Simulation summary

transition-state theory on r2SCAN+rVV10 gives (ethylcyclopentadienyl)(pyrrolyl)ruthenium adsorbed on a full inhibitor layer of butanethiol (bound by BuSH → C4H9S* + ½ H2; 5.6 per nm²) on clean (100) surface of TiN (1.78 nm² cell, gas at 10 Pa) (remark: not checked against measurements; its electronic state is in doubt; the reference layer relaxed to a lower form; with estimated vibrations) a lg θ_eq for molecular adsorption at 250 °C, with no reactions considered of -10.6. transition-state theory on r2SCAN+rVV10 predicts that the reaction Ru(tmm)(CO)3 → C7H5O3Ru* + H* (by C-H scission; Ru(tmm)(CO)3 = tricarbonyl(trimethylenemethane)ruthenium) on bare Cu(100) (1.01 nm² cell, gas at 10 Pa) (remark: this method missed its lab check on sticking probabilities; the adsorbed molecule has a nearly broken bond) has an Arrhenius activation energy referenced to the adsorbed state at 250 °C of 1.55 eV, a log10 of the frequency factor for reaction of the adsorbed molecule in s⁻¹ at 250 °C of 12.8 and a base-10 logarithm of the unimolecular rate constant from the adsorbed state in s⁻¹ at 250 °C of -2.2. r2SCAN+rVV10 gives H2 adsorbed on amorphous SiO2 (4.1 OH per nm²) after chemisorption of (ethylcyclopentadienyl)(pyrrolyl)ruthenium as O-Ru(EtCp)* at O-H* sites with release of pyrrole (1.45 nm² cell) (remark: one patch of a glass that a learned potential made; the precursor's own reaction is doubtful; the slab has a lower form) a nearest-neighbour distance from the molecule's H to surface Ru of 1.74 angstrom, a largest adsorption-induced H–H bond stretch in the molecule of 15 % and a Q_Bader(adsorbate) of -0.02 e. transition-state theory on rev-vdW-DF2//r2SCAN+rVV10 gives the reaction [C8H17O3P]H* + Ru(EtCp)2 → [C8H17O3P]Ru(EtCp)* + EtCpH (Ru(EtCp)2 = bis(ethylcyclopentadienyl)ruthenium) at a full inhibitor layer of octylphosphonic acid (bound by OctPO3H2 + NH2* → PC8H18O3* + NH3; 4.3 per nm²), less one molecule per cell, on amorphous Si3N4, surface groups: 4.3 NH2/nm² + 4.3 NH/nm² (1.16 nm² cell, gas at 10 Pa) (remark: not checked against measurements; its edge-sharing tetrahedra may be unusually reactive; one patch of a glass that a learned potential made; the reference layer relaxed to a lower form; the separated products may be too high; the slab has a lower form; with estimated vibrations) a −k_B d ln k_des/d(1/T) of the gaseous product at 250 °C of 1.67 eV and a log10 k_des (k_des in s⁻¹) for the gaseous product at 250 °C of 2.6. rev-vdW-DF2//r2SCAN+rVV10 gives the reaction [C5H14NSi]* + Ru(dmpd)2 → dmpd* + [C5H14NSi]Ru(dmpd)* (Ru(dmpd)2 = bis(2,4-dimethylpentadienyl)ruthenium) at a full inhibitor layer of (dimethylamino)trimethylsilane (bound by SiMe3(NMe2) → SiC5H14N* + ½ H2; 1.9 per nm²) on bare Ru(0001) (1.57 nm² cell) (remark: not checked against measurements; from a constrained structure, not a true saddle) an activation energy E_a referenced to the adsorbed state of 4.05 eV. transition-state theory on HSE06-D3(BJ)//r2SCAN+rVV10 gives the reaction O-[C5H13O2Si]* + MoCl5 → O-MoCl4* + [C5H13O2Si]Cl at a full inhibitor layer of trimethoxy(propyl)silane (bound by Si(nPr)(OMe)3 + H* → SiC5H13O2* + CH4O; 1.6 per nm²), less one molecule per cell, on amorphous Ta2O5 with 4.7 OH per nm² (1.27 nm² cell, gas at 10 Pa) (remark: not checked against measurements; a higher saddle may lie on the way; from a constrained structure, not a true saddle; one patch of a glass that a learned potential made; other bonds change too; the slab has a lower form; with estimated vibrations) a log10 of the net rate per site in s⁻¹ at 250 °C, ignoring competing reactions of -17.4, a log10 of the net rate per site in s⁻¹ at 400 °C, ignoring competing reactions of -12.7 and a log10 of the net rate per site in s⁻¹ at 550 °C, ignoring competing reactions of -10.5. transition-state theory on optB88-vdW//r2SCAN+rVV10 predicts that the reaction Ru(tmm)(CO)3 → C7H5O3Ru* + H* (by C-H scission, and then H2O leaves to the gas; Ru(tmm)(CO)3 = tricarbonyl(trimethylenemethane)ruthenium) at a full inhibitor layer of aniline (bound by aniline + OH* → C6H6N* + H2O; 3.6 per nm²), less one molecule per cell, on model of the native oxide film on cobalt, wurtzite CoO(0001) with bridging OH at a surface density of 5.7 nm⁻² (1.40 nm² cell, gas at 10 Pa) (remark: not checked against measurements; an unconfirmed saddle; this method nearly closes the oxide's gap; with estimated vibrations) has an Arrhenius activation energy referenced to the adsorbed state at 250 °C of 1.04 eV, a base-10 logarithm of the unimolecular rate constant from the adsorbed state in s⁻¹ at 250 °C of 1.9 and a base-10 logarithm of the reactive sticking coefficient, 250 °C of -9.3. transition-state theory on HSE06-D3(BJ)//r2SCAN+rVV10 predicts that the reaction MoCl5 → MoCl4(Cl)* + Cl* (in which the surface's Si-Cl bond parts, with what it took from the surface in brackets) on Cl-terminated Si(100)-(2×1), one Cl per surface dimer atom (1.18 nm² cell, gas at 10 Pa) (remark: r2SCAN+rVV10 missed its lab check on sticking probabilities) has an Arrhenius activation energy referenced to the adsorbed state at 250 °C of 0.81 eV, a base-10 logarithm of the unimolecular rate constant from the adsorbed state in s⁻¹ at 250 °C of 3.3, a log10 of the rate constant of the reverse reaction in s⁻¹ at 250 °C of 4.1 and a log10 of the forward turnover frequency in s⁻¹ at 250 °C, neglecting the reverse reaction of -5.1. transition-state theory on r2SCAN+rVV10 gives the reaction [C4H9O3P]H* + MoCl5 → [C4H9O3P]MoCl4* + HCl at a full inhibitor layer of butylphosphonic acid (bound by BuPO3H2 → PC4H10O3* + ½ H2; 5.2 per nm²) on uncovered cubic TaN(100) in a distorted form (1.54 nm² cell, gas at 10 Pa) (remark: not checked against measurements; each molecule is taken to wait as the bound ion; its electronic state is in doubt; the adsorbed precursor is ionized, so this holds only at about one per cell; the ideal slab's distortion is peculiar to this cell; with estimated vibrations) an Arrhenius activation energy referenced to the adsorbed state at 400 °C of 2.67 eV, a log10 of the frequency factor for reaction of the adsorbed molecule in s⁻¹ at 400 °C of 10.4 and a base-10 logarithm of the unimolecular rate constant from the adsorbed state in s⁻¹ at 400 °C of -9.5. r2SCAN+rVV10 gives (dimethylamino)trimethylsilane adsorbed on clean Ta(110) (1.23 nm² cell) an adsorption energy of the intact molecule, negative when bound of -1.22 eV. r2SCAN+rVV10 predicts that the reaction [C4H9S]* + MoO2Br2 → Br* + [C4H9S]MoO2Br* at a full inhibitor layer of butanethiol (bound by BuSH → C4H9S* + ½ H2; 5.9 per nm²) on clean Mo(110) (1.54 nm² cell) (remark: not checked against measurements; other bonds change too) has a reaction energy from the separated reactants to the adsorbed products of -2.55 eV and an overall energy change of reaction from isolated reactants to isolated products of 2.52 eV. transition-state theory on rev-vdW-DF2//r2SCAN+rVV10 predicts that the reaction HfCl4 → HfCl3* + Cl* at a full inhibitor layer of aniline (bound by aniline → C6H6N* + H*; 3.6 per nm²) on bare Si-Co-Si-terminated CoSi2(111) surface (1.10 nm² cell, gas at 10 Pa) (remark: not checked against measurements; from a constrained structure, not a true saddle; the top may be a constrained point on the way into the layer; with estimated vibrations) has an Arrhenius activation energy referenced to the adsorbed state at 250 °C of 1.32 eV, a base-10 logarithm of the unimolecular rate constant from the adsorbed state in s⁻¹ at 250 °C of 0.4, a log10 of the rate constant of the reverse reaction in s⁻¹ at 250 °C of 6.6 and a log10 of the forward turnover frequency in s⁻¹ at 250 °C, neglecting the reverse reaction of -8.6. transition-state theory on rev-vdW-DF2//r2SCAN+rVV10 gives the reaction O-[C4H12NSi]* + MoCl5 → O-MoCl4* + [C4H12NSi]Cl at a full inhibitor layer of bis(dimethylamino)dimethylsilane (bound by SiMe2(NMe2)2 + H* → SiC4H12N* + C2H7N; 1.7 per nm²), less one molecule per cell, on amorphous HfO2 surface bearing 6.7 OH groups per nm² (1.19 nm² cell, gas at 10 Pa) (remark: not checked against measurements; its electronic state is in doubt; one patch of a glass that a learned potential made; with estimated vibrations) a base-10 logarithm of the unimolecular rate constant from the adsorbed state in s⁻¹ at 400 °C of 7.1. r2SCAN+rVV10 gives the reaction C9H13O3Si* + H2O → SiPh(OMe)3 + OH* at a full inhibitor layer of trimethoxy(phenyl)silane (bound by SiPh(OMe)3 → SiC9H13O3* + ½ H2; 1.3 per nm²) on bare W(110) (1.48 nm² cell) (remark: crowded by its periodic images; some of the layer's molecules broke further as it was packed) a lower bound on the imaginary frequency along the reaction coordinate at the transition state of 484 cm⁻¹ and a zero-point correction to the TS energy referenced to the separated reactants of -0.02 eV. optB88-vdW//r2SCAN+rVV10 gives the reaction O-H* + Mo(MeCp)(CO)2(NO) → O-Mo(CO)2(NO)* + MeCpH (Mo(MeCp)(CO)2(NO) = dicarbonyl(methylcyclopentadienyl)(nitrosyl)molybdenum) on a-MoO3 with 4.1 OH/nm² (Mo native oxide model) (1.46 nm² cell) (remark: not checked against measurements; one patch of a glass that a learned potential made) a reaction energy from the separated reactants to the adsorbed products of -1.17 eV. transition-state theory on optB88-vdW//r2SCAN+rVV10 gives bis(acetylacetonato)dicarbonylruthenium adsorbed on hydroxylated m-ZrO2(-111) surface (4.5 bridging OH/nm²) (1.33 nm² cell, gas at 10 Pa) (remark: not checked against measurements; crowded by its periodic images; includes a rearrangement of the surface; the adsorbed molecule has a nearly broken bond) a lg θ_eq for molecular adsorption at 250 °C, with no reactions considered of 0.0. transition-state theory on r2SCAN+rVV10 predicts that the reaction MoO2Cl2 → MoO2Cl* + Cl* at a full inhibitor layer of butanethiol (bound by BuSH + OH* → C4H9S* + H2O; 5.5 per nm²) on hydroxylated wurtzite ZnO(0001), with 5.6 bridging OH per nm² (1.44 nm² cell, gas at 10 Pa) (remark: not checked against measurements; from a constrained structure, not a true saddle; the inhibitors move aside, over an unknown barrier; the polar slab has an unscreened field; the top lies beyond the product, and no barrier on the way was located; with estimated vibrations) has a log10 of the frequency factor for reaction of the adsorbed molecule in s⁻¹ at 400 °C of 11.1. transition-state theory on rev-vdW-DF2//r2SCAN+rVV10 gives MoCl5 adsorbed on a full inhibitor layer of butanethiol (bound by BuSH → C4H9S* + ½ H2; 5.4 per nm²) on clean Pt(111) (1.67 nm² cell) (remark: not checked against measurements; each molecule is taken to wait as the bound ion; the adsorbed precursor is ionized, so this holds only at about one per cell; with estimated vibrations) an Arrhenius activation energy of molecular desorption at 400 °C of 0.97 eV, a log10 k_des (k_des in s⁻¹) for desorption of the intact molecule at 250 °C of 7.5, a log10 k_des (k_des in s⁻¹) for desorption of the intact molecule at 400 °C of 9.6 and a log10 k_des (k_des in s⁻¹) for desorption of the intact molecule at 550 °C of 10.9. r2SCAN+rVV10 predicts that the reaction RuCp2 → C10H9Ru* + H* (by C-H scission; RuCp2 = bis(cyclopentadienyl)ruthenium) on disordered RuO2 on Ru(0001) with an OH density of 3.8 nm⁻² (ruthenium native-oxide model) (1.57 nm² cell) (remark: one patch of a glass that a learned potential made) has a H–O separation at the saddle point for the bond that forms of 1.22 angstrom, a C–H separation at the saddle point for the bond that breaks of 1.42 angstrom and a lower bound on the imaginary frequency along the reaction coordinate at the transition state of 1399 cm⁻¹. transition-state theory on rev-vdW-DF2//r2SCAN+rVV10 (no better than guessing on published processes) gives the initial uptake of tetrakis(tert-butoxo)hafnium with no inhibitor on Cu(111) versus a-Al2O3, both bare (precursor at 10 Pa) (remark: this method missed its lab check on sticking probabilities; first steps on ideal surfaces, not a film's selectivity; one patch of a glass that a learned potential made; the limits are for a further step that takes 1 s or no time; this approach missed its lab check on selectivity; uptake on bare Al2O3 may be too high) a lower limit of the log₁₀ uptake-rate ratio, Cu(111) to bare Al2O3, at 250 °C of -7.8, a lower limit of the log₁₀ uptake-rate ratio, Cu(111) to bare Al2O3, at 350 °C of -9.7, an upper limit of log10[r(Cu(111))/r(bare Al2O3)] at 250 °C of -4.9 and an upper limit of log10[r(Cu(111))/r(bare Al2O3)] at 350 °C of -5.4. transition-state theory on r2SCAN+rVV10 gives H2O adsorbed on a full inhibitor layer of aniline (bound by aniline → C6H6N* + H*; 4.5 per nm²) on bare (001) face of TiSi2 in the C54 structure (Strukturbericht notation) (1.57 nm² cell, gas at 10 Pa) (remark: this method missed its lab check on layers' densities and losses; the slab has a lower form) a lg θ_eq for molecular adsorption at 250 °C, with no reactions considered of -3.6. transition-state theory on r2SCAN+rVV10 predicts that the reaction [C4H9S]* + MoCl5 → Cl* + [C4H9S]MoCl4 at a full inhibitor layer of butanethiol (bound by BuSH → C4H9S* + ½ H2; 7.0 per nm²), less one molecule per cell, on bare Rh(111) (0.99 nm² cell, gas at 10 Pa) (remark: not checked against measurements; a higher saddle may lie on the way; a lower path may exist; each molecule is taken to wait as the bound ion; from a constrained structure, not a true saddle; r2SCAN+rVV10's magnetism here may be an artefact; the adsorbed precursor is ionized, so this holds only at about one per cell; the reference layer relaxed to a lower form; the true top may be higher; with estimated vibrations) has a log10 of the frequency factor for reaction of the adsorbed molecule in s⁻¹ at 400 °C of 11.6 and a base-10 logarithm of the unimolecular rate constant from the adsorbed state in s⁻¹ at 400 °C of -14.1. r2SCAN+rVV10 predicts that the reaction Ru(EtCp)* + H2 → RuH* + EtCpH on Cu2O(100) with 5.6 bridging OH per nm² (a model of copper's native oxide), carrying the product of O-H* + Ru(EtCp)(NC4H4) → O-Ru(EtCp)* + pyrrole (1.43 nm² cell) (remark: the precursor's own reaction is doubtful) has a d(Ru–H) of the new bond in the product of 1.62 angstrom. transition-state theory on optB88-vdW//r2SCAN+rVV10 gives the reaction [C4H9S]* + Ru(tmm)(CO)3 → [C4H9S]Ru(tmm)(CO)2* + CO (Ru(tmm)(CO)3 = tricarbonyl(trimethylenemethane)ruthenium) at a full inhibitor layer of butanethiol (bound by BuSH → C4H9S* + H*; 2.5 per nm²), less one molecule per cell, on clean (100) surface of TiC (1.21 nm² cell, gas at 10 Pa) (remark: not checked against measurements; with estimated vibrations) an Arrhenius activation energy referenced to the adsorbed state at 250 °C of 1.67 eV, a base-10 logarithm of the unimolecular rate constant from the adsorbed state in s⁻¹ at 250 °C of -3.0, a log10 of the rate constant of the reverse reaction in s⁻¹ at 250 °C of 9.3, a −k_B d ln k_des/d(1/T) of the gaseous product at 250 °C of 0.70 eV, a log10 k_des (k_des in s⁻¹) for the gaseous product at 250 °C of 9.6 and a base-10 logarithm of the reactive sticking coefficient, 250 °C of -9.2.